crystal & system & method & remark & result \\
\hline
a-SiO2 (4.1 OH/nm²) & band of the twist of CH2 bonded to C and N (mixed with the rock of CH3 bonded to C; the lower in wavenumber of 2 such; one mode per cell) at the reacting site before the step (O)2Hf(NEtMe)2* + H2O → (O)2Hf(NEtMe)(OH)* + HNEtMe (earlier: Hf(NEtMe)4 binds at O-H and loses NEtMe as HNEtMe, then the grafted group loses NEtMe as HNEtMe to another O-H), supercell cross-section 1.5 nm² & PBEsol & not checked against measurements; one small patch, and a learned potential made the glass; rough, from few k-points & integrated IR absorption intensity per cell, summed over both in-plane polarisations 1.9 km/mol \\
monoclinic HfO2 & La–W defect pair (La_Hf–W_Hf), charge 0, spin 1/2, about C1 symmetry, nucleus: La with 7 O at 2.25 to 2.44 Å, part of the defect, 3.36 Å from the atom with the most spin & DD-PBE0 on HSE06 geometries & - & spin density integrated over the atom's Voronoi cell 0.001 electrons \\